| formula | symmetry | case | functional | remark | calculated smallest direct gap [eV] |
|---|---|---|---|---|---|
| CsAuBr2Cl | Cm | at 1 gigapascals | PBE+D4 | doubtful: the gap is so narrow that the bands may be crossed or inverted | 0.159 |